Computed values

[r²SCAN+rVV10] a-C:H with 36 at.% H (modeled as C96H54), reaction C=C + H2O → C(OH)-CH of one molecule with one C=C bond, at one 1.33 Å bond picked as typical, with the attacked C bonded to 3 C, and the double bond's other C to 3 C at angles of 108° and 125° to the bond (remark: the glass is a bond-switching model; the highest of 2 saddles): zero-point energy (ZPE) contribution to the transition state energy, referenced to the isolated molecule and the empty glass = 0.05 eV
[r²SCAN] 3C-carborundum, yttrium at the silicon position (Y_Si) (remark: this charge state isn't settled): Bader charge on Y for defect charge state q = +1 = 1.83 e